compound & case & functional & remark & result \\
\hline
single gas-phase pair of neutral Ti and Hg atoms & head-on impact, CM-frame energies, lowest electronic state obtained & scalar-relativistic CCSD(T) & not checked against measurements & internuclear separation at closest approach for E = 1 eV 2.428 Å; internuclear separation at closest approach for E = 3 eV 2.082 Å; internuclear separation at closest approach for E = 10 eV 1.744 Å; internuclear separation at closest approach for E = 30 eV 1.441 Å; internuclear separation at closest approach for E = 100 eV 1.128 Å \\
single gas-phase pair of neutral Mg and Ni atoms & head-on impact, CM-frame energies, lowest electronic state obtained & scalar-relativistic ωB97M-V & not checked against measurements & internuclear separation at closest approach for E = 1 eV 1.860 Å; internuclear separation at closest approach for E = 3 eV 1.650 Å; internuclear separation at closest approach for E = 10 eV 1.364 Å; internuclear separation at closest approach for E = 30 eV 1.115 Å; internuclear separation at closest approach for E = 100 eV 0.870 Å; internuclear separation at closest approach for E = 300 eV 0.648 Å \\